Calculated properties

Crystal  Symmetry  System  Theory  Remark  Workfunction [eV]
hafnium ditelluride  R-3m  2D slab, 1 ML  GAM  doubtful  4.52
Y2IrNi (010)  Amm2  5.8 Å thick film  HSE12s  -  3.62
Ni4Au2Sn7  -  thin film exposing the (001) face, thickness t ≈ 8 Å (ordered-cell indices)  HSEsol  -  4.87
Co2ZrGe2  I4/mmm  (100) surface, 3.8 Å film  HSE  -  4.23
TiMnSe4  C2/m  2D slab, 2L  r2SCAN+rVV10  -  5.52
Y3AsS2 (10-10)  P-3m1  10.2 Å thick film  r²SCAN  -  3.37
EuHg (110)  Pm-3m  5.4 Å thick film  PBEsol+SOC  -  2.97
MgLaCu2  -  (10-10) film, about 8 Å thick, with Co for the outermost Cu  r²SCAN  doubtful  3.01